The Ta-S pair (Ta on Cu's site and S on Cu's site) in Cu (space group Fm-3m) (108-site supercell, 4.56 Å apart, on lattice sites 4.37 Å apart, sharing 2 host neighbours) was studied in DFT-r2SCAN, where its change in relaxation volume upon pair formation equals 0.1 Å^3, its largest shift in position of any host atom equals 0.07 angstrom, its partial charge on tantalum from Bader analysis equals 1.16 e, its nearest Ta–Cu separation equals 2.58 angstrom, its displacement of Ta from the ideal lattice site equals 0.02 angstrom and its partial charge on sulfur from Bader analysis equals -0.75 e.

Within DFT-r2SCAN, the substitutional-interstitial Al-B pair (Al on the Mo site) in cubic Mo (space group Im-3m) (supercell of 108 sites, pair distance 1.96 Å, 4 shared host neighbours, B with 5 neighbouring Mo) is found to have a change in relaxation volume upon pair formation of -1.8 Å^3, a largest shift in position of any host atom of 0.40 angstrom, a partial charge on aluminum from Bader analysis of 1.59 e, a nearest Al–Mo separation of 2.61 angstrom, a displacement of Al from the ideal lattice site of 0.40 angstrom and a partial charge on boron from Bader analysis of -1.46 e.

The Ti-S complex formed by replacing two Ru atoms with one Ti and one S in hexagonal Ru (space group P63/mmc) (separated by 2.62 Å in a supercell with 96 lattice sites, nominal site-to-site distance 2.65 Å, 1 host atom adjacent to both) was studied in DFT-r2SCAN, where its change in relaxation volume upon pair formation equals 0.1 Å^3, its largest shift in position of any host atom equals 0.07 angstrom, its partial charge on titanium from Bader analysis equals 1.43 e, its nearest Ti–Ru separation equals 2.66 angstrom, its displacement of Ti from the ideal lattice site equals 0.05 angstrom and its partial charge on sulfur from Bader analysis equals -0.61 e.

The Ti-H pair (Ti on Ir's site and interstitial H) in Ir (space group Fm-3m) (108-site supercell, 2.04 Å apart, sharing 4 host neighbours, H beside 5 Ir) was studied in DFT-r2SCAN, where its change in relaxation volume upon pair formation equals -0.2 Å^3, its largest shift in position of any host atom equals 0.06 angstrom, its partial charge on titanium from Bader analysis equals 1.57 e, its nearest Ti–Ir separation equals 2.67 angstrom, its displacement of Ti from the ideal lattice site equals 0.06 angstrom and its partial charge on hydrogen from Bader analysis equals -0.06 e.

The Cu-N pair (Cu on Ru's site and interstitial N) in RuAl (space group Pm-3m) (CsCl type structure, 108-site supercell, 4.69 Å apart, sharing 1 host neighbour, N beside 2 Al and 4 Ru) was studied in DFT-r2SCAN, where its change in relaxation volume upon pair formation equals 0.0 Å^3, its largest shift in position of any host atom equals 0.33 angstrom, its partial charge on copper from Bader analysis equals -0.70 e, its nearest Cu–Al separation equals 2.63 angstrom, its displacement of Cu from the ideal lattice site equals 0.02 angstrom and its partial charge on nitrogen from Bader analysis equals -1.69 e.

Cu on one Ni site paired with O displaced from the center of a second, vacant Ni site in cubic NiAl (space group Pm-3m) (isostructural with CsCl, 108 sites per supercell, pair at 3.30 Å with a nominal site separation of 4.05 Å, coordination shells sharing 2 host atoms, 4 aluminum and 1 nickel atoms around the oxygen) was studied in DFT-r2SCAN, where its change in relaxation volume upon pair formation equals 0.2 Å^3, its largest shift in position of any host atom equals 0.29 angstrom, its partial charge on copper from Bader analysis equals -1.44 e, its nearest Cu–Al separation equals 2.51 angstrom, its displacement of Cu from the ideal lattice site equals 0.02 angstrom and its partial charge on oxygen from Bader analysis equals -1.72 e.

Within DFT-r2SCAN, the aluminum–carbon pair, where aluminum replaces silicon and carbon is displaced from the center of a vacant nickel site, in orthorhombic NiSi (space group Pnma) (MnP-type structure, 96-site supercell, pair separation 4.11 Å, ideal site separation 4.09 Å, 1 shared host neighbour(s), C coordinated by 4 Si and 1 Ni) is found to have a change in relaxation volume upon pair formation of -0.2 Å^3, a largest shift in position of any host atom of 0.63 angstrom, a partial charge on aluminum from Bader analysis of 1.92 e, a nearest Al–Ni separation of 2.38 angstrom, a displacement of Al from the ideal lattice site of 0.11 angstrom and a partial charge on carbon from Bader analysis of -2.54 e.

A pair of carbon and hydrogen interstitials in cubic Co (space group Fm-3m) (supercell of 108 sites, d(C–H) = 2.54 Å, 2 host neighbors in common, CN(C–Co) = 6, CN(H–Co) = 6) was studied in DFT-r2SCAN, where its change in relaxation volume upon pair formation equals -0.3 Å^3, its largest shift in position of any host atom equals 0.12 angstrom, its partial charge on carbon from Bader analysis equals -0.95 e, its nearest C–Co separation equals 1.85 angstrom, its partial charge on hydrogen from Bader analysis equals -0.32 e and its nearest H–Co separation equals 1.79 angstrom.